Computed values

crystal & case & method & remark & defect level (+1/0) above E$_V$ of a-In$_2$O$_3$ [eV] \\
\hline
V_O near the a-HfO$_2$/a-In$_2$O$_3$ interface & 6.5 Å into the a-In$_2$O$_3$ from interface 1 & r2SCAN & one site in one model; one charge is only metastable; the glass itself may hold the carrier; the same calculation in HSE06 missed its lab check & 1.66 \\